{"compound": "InGaAl2Sb4", "space_group": "P1", "system": "Cm order with 54% unlike pairs", "method": "HSE", "remark": "doubtful: it includes the strain energy of another functional's geometry", "relative energy taking the Cm atomic ordering with 46% unlike-species pairs as zero [meV/atom]": 1.215}